Mo(CO)6 adsorbed on Si-terminated tetragonal MoSi2(112) precovered with 8.5 CO per nm², 1.65 nm² cell by rev-vdW-DF2 (remark: the surface itself rearranges; the layer rearranges into a lower form than its reference; an adsorbed state may be short-lived; may include a further rebuilding of the surface; the layer is metastable) -> shortest bond from adsorbate Mo to surface Si 2.81 Å, shortest bond from adsorbate O to surface Si 1.70 Å, shortest bond from adsorbate C to surface Si 1.86 Å, longest Mo-C bond length within the adsorbate 2.30 Å, longest C-O bond length within the adsorbate 1.40 Å